Simulation summary

When Ta2MoCo6Al3 in P4/mmm is calculated with MACE-MPA-0 (machine-learned potential), the bulk modulus K is 217 GPa.

When Al3In3N3P2As in P1 is calculated with PET-OMat-S (machine-learned potential), the bulk modulus K is 78 GPa.